Compound & Theory & Remark & d(ad–Mo), shortest, most stable site [angstrom] & Adsorption height at the most stable site, measured from the clean surface's topmost atom [angstrom] & net atomic charge from Bader analysis at the most stable site [e] & Absolute value of the Hirshfeld-projected spin moment on the adatom, most stable site [μ_B] \\
\hline
Zr adatom on Mo(211) & r2SCAN+rVV10 & the slab's magnetism may be an artefact & 2.69 & 1.36 & 0.83 & 0.01 \\